Simulation summary

homogeneous gas reaction in which WOCl4 and AlH(CH3)2 swap ligands to yield WH(O)Cl3 and Al(CH3)2Cl by CCSD(T)//ωB97X-D3(BJ) (remark: not checked against measurements) → Δ_rH(298 K) -97.4 kJ mol⁻¹
homogeneous gas reaction in which Pt(CH3)2(CO)2 and BH3 swap ligands to yield PtH(CH3)(CO)2 and BH2CH3 by PBE0-D3(BJ)//ωB97X-D3(BJ) (remark: not checked against measurements) → Δ_rH(298 K) -60.9 kJ mol⁻¹
gas-phase reaction Zr(NEtMe)(OMe)3 → Zr(NHMe)(OMe)3 + C2H4 by PBE0-D3(BJ) (remark: not checked against measurements) → ΔH_rxn at 298 K 98.8 kJ mol⁻¹, reaction entropy at a temperature of 298 K and a pressure of 1 bar 177 J/(mol K)
gas-phase reaction Nb(CH3O)5 → NbO(CH3O)4 + CH3 by CCSD(T)//PBE0-D3(BJ) (remark: not checked against measurements) → Δ_rH(298 K) 341.0 kJ mol⁻¹
gas-phase reaction Ir(Me-amd)(CO)2 → Ir(Me-amd)(CO) + CO, Me-amd: N,N'-dimethylacetamidinate by RPBE//PBE0-D3(BJ) (remark: not checked against measurements) → Δ_rH(298 K) 262.1 kJ mol⁻¹
gas-phase reaction BH2N(C(CH3)(NCH3))(CH3) → BHN(C(CH3)(NCH3))(CH3) + H by PBE0-D3(BJ) (remark: not checked against measurements) → Δ_rH(298 K) 342.9 kJ mol⁻¹, entropy change on reaction at a temperature of 298 K and a pressure of 1 bar 113 J/(mol K)
the gas-phase reaction Si(tBu)Cl3 → SiHCl3 + Me2C=CH2 by r2SCAN-D4//PBE0-D3(BJ) (remark: not checked against measurements) → ΔH_rxn at 298 K 126.3 kJ mol⁻¹
gas-phase reaction SiHMe(OEt)2 + NH3 → SiMe(NH2)(OEt)2 + H2 by PBE0-D3(BJ) → ΔH_rxn at 298 K -57.1 kJ mol⁻¹, reaction entropy at a temperature of 298 K and a pressure of 1 bar -31 J/(mol K)
the gas-phase reaction BH2N(CH3)2 → BN(CH3)2 + H2 by PBE0-D3(BJ) (remark: not checked against measurements) → Δ_rH(298 K) 322.0 kJ mol⁻¹, entropy change on reaction at a temperature of 298 K and a pressure of 1 bar 130 J/(mol K)
gas-phase silylation Rh(C2H4)2Cp + SiH4 → Rh(C2H4)2(SiH3) + CpH by PBE0-D3(BJ)//ωB97X-D3(BJ) (remark: not checked against measurements) → Δ_rH(298 K) 95.8 kJ mol⁻¹
the gas-phase reaction TiCl4 + cyclo[CH2SiH2CH2SiH2] → Ti(CH2SiH2CH2SiH2Cl)Cl3, second reactant: a molecular model of a carbosilane ring of two Si; surface modeled: a low-k organosilicate by PBE0-D3(BJ)//ωB97X-D3(BJ) (remark: not checked against measurements) → Δ_rH(298 K) -44.1 kJ mol⁻¹
gas-phase reaction Mo(CH2CHCH2)4 → Mo(CH2CHCH2)3 + CH2CHCH2 by rev-vdW-DF2//PBE0-D3(BJ) (remark: not checked against measurements) → Δ_rH(298 K) 207.1 kJ mol⁻¹
gas-phase oxidative addition CoCp(CO) + HI → CoHCpI(CO) by PBE0-D3(BJ)//ωB97X-D3(BJ) (remark: the same calculation in ωB97M-V missed its lab check on transition metals' reaction enthalpies) → Δ_rH(298 K) -86.8 kJ mol⁻¹
the gas-phase reaction CH3CH2CH2N(CH3)CH3 → HN(CH3)2 + CH3CHCH2 by ωB97M-V//PBE0-D3(BJ) in PySCF (remark: not checked against measurements) → Δ_rH(298 K) 76.8 kJ mol⁻¹
gas-phase abstraction Ir(MeCp)(cod) + OH → Ir(cyclo[CH2CH2CHCHCH2CHCHCH])(MeCp) + H2O, cod: 1,5-cyclooctadiene by PBE0-D3(BJ)//ωB97X-D3(BJ) (remark: the same calculation in ωB97M-V missed its lab check on transition metals' reaction enthalpies) → Δ_rH(298 K) -110.1 kJ mol⁻¹
the gas-phase oxidative addition IrCl(CO)2 + Si2H6 → Ir(SiH3)2Cl(CO)2 by PBE0-D3(BJ)//ωB97X-D3(BJ) (remark: the same calculation in ωB97M-V missed its lab check on transition metals' reaction enthalpies) → Δ_rH(298 K) -153.3 kJ mol⁻¹
gas-phase reaction Al(CH3)2I → Al(CH3)2 + I by optB88-vdW//PBE0-D3(BJ) (remark: not checked against measurements) → Δ_rH(298 K) 343.0 kJ mol⁻¹
gas-phase reaction Ti(iBu)(OMe)3 → TiH(OMe)3 + Me2C=CH2 by r2SCAN-D4//PBE0-D3(BJ) (remark: not checked against measurements) → ΔH_rxn at 298 K 109.1 kJ mol⁻¹
the gas-phase reaction CH3CH2OH + Si(O)(OSiH3)2 → Si(OH)(OSiH3)2(OCH2CH3), second reactant: a molecular model of a silanone, which is an Si=O; surface modeled: silica by ωB97M-V//ωB97X-D3(BJ) (remark: not checked against measurements) → Δ_rH(298 K) -305.1 kJ mol⁻¹, reaction Gibbs free energy (T = 100 °C, p = 1 bar) -244.6 kJ mol⁻¹, reaction Gibbs free energy (T = 200 °C, p = 1 bar) -227.8 kJ mol⁻¹, reaction Gibbs free energy (T = 300 °C, p = 1 bar) -211.0 kJ mol⁻¹, reaction Gibbs free energy (T = 400 °C, p = 1 bar) -194.4 kJ mol⁻¹
gas-phase reaction Al(N(CH3)2)2(iPr-amd) → Al(CH3CH(CH2)NC(CH3)NCH(CH3)CH3)(N(CH3)2) + HN(CH3)2, iPr-amd: N,N'-diisopropylacetamidinate by RPBE//PBE0-D3(BJ) (remark: not checked against measurements) → Δ_rH(298 K) 157.8 kJ mol⁻¹
gas-phase reaction Sn(NMe2)4 → SnH(NMe2)3 + MeN=CH2 by PBE0-D3(BJ) (remark: not checked against measurements) → ΔH_rxn at 298 K 102.9 kJ mol⁻¹, reaction entropy at a temperature of 298 K and a pressure of 1 bar 188 J/(mol K)
gas-phase protolysis Ir(EtCp)(chd) + CH3OH → Ir(CH3O)(chd) + EtCpH, EtCpH: 1-ethylcyclopentadiene, chd: 1,3-cyclohexadiene by PW6B95-D3(BJ)//ωB97X-D3(BJ) (remark: the same calculation in ωB97M-V missed its lab check on transition metals' reaction enthalpies) → Δ_rH(298 K) 175.5 kJ mol⁻¹
gas-phase reaction Si(CH3)3(N(C(CH3)(NCH3))(CH3)) → Si(CH3)3(NC(CH3)(NCH3)) + CH3 by rev-vdW-DF2//PBE0-D3(BJ) (remark: not checked against measurements; a species has a lower, rearranged form) → Δ_rH(298 K) 322.2 kJ mol⁻¹
the gas-phase reaction NH3 + SiF(OSiH3)3 → HF + Si(NH2)(OSiH3)3, second reactant: a molecular model of a fluoride; surface modeled: silica by r2SCAN-D4//ωB97X-D3(BJ) (remark: not checked against measurements) → Δ_rH(298 K) 86.1 kJ mol⁻¹
gas-phase reaction Ru(Me-amd)2(CO)2 → Ru(Me-amd)(CO)2 + Me-amd, Me-amd: N,N'-dimethylacetamidinate by ωB97M-V//PBE0-D3(BJ) (remark: not checked against measurements; unsure, as CCSD(T) disagrees) → Δ_rH(298 K) 296.8 kJ mol⁻¹
gas-phase reaction IrCl(cod) + NH3 → Ir(NH2)(cod) + HCl, cod: 1,5-cyclooctadiene by ωB97M(2)//PBE0-D3(BJ) (remark: not checked against measurements; a species has a lower, rearranged form) → ΔH_rxn at 298 K 112.3 kJ mol⁻¹
gas-phase reaction Zr(NMe2)3(OMe) → ZrH(NMe2)3 + HCHO by PBE0-D3(BJ) (remark: not checked against measurements) → ΔH_rxn at 298 K 258.9 kJ mol⁻¹, reaction entropy at a temperature of 298 K and a pressure of 1 bar 138 J/(mol K)
abstraction RhH(CO)4(g) + H(g) → Rh(CO)4(g) + H2(g) by PBE0-D3(BJ)//ωB97X-D3(BJ) (remark: the same calculation in ωB97M-V missed its lab check on transition metals' reaction enthalpies) → Δ_rH(298 K) -144.4 kJ mol⁻¹
the gas-phase addition OsO4 + CH4 → OsO2(CH3O)(OH) by r2SCAN-D4//ωB97X-D3(BJ) (remark: not checked against measurements) → Δ_rH(298 K) 23.9 kJ mol⁻¹
gas-phase reaction CH2CHNCH2 → CH2CH + CH2N by CCSD(T)//PBE0-D3(BJ) (remark: not checked against measurements) → Δ_rH(298 K) 364.0 kJ mol⁻¹
abstraction TaF5(g) + H(g) → TaF4(g) + HF(g) by PW6B95-D3(BJ)//ωB97X-D3(BJ) (remark: the same calculation in ωB97M-V missed its lab check on transition metals' reaction enthalpies; strong spin-orbit coupling is left out) → Δ_rH(298 K) 12.6 kJ mol⁻¹
the gas-phase reaction InH2(SiH3) → InH + SiH4 by ωB97M-V//PBE0-D3(BJ) (remark: not checked against measurements) → ΔH_rxn at 298 K 26.7 kJ mol⁻¹, Δ_rG (298 K, 1 bar) 2 kJ mol⁻¹, Δ_rG (500 K, 1 bar) -16 kJ mol⁻¹, Δ_rG (700 K, 1 bar) -32 kJ mol⁻¹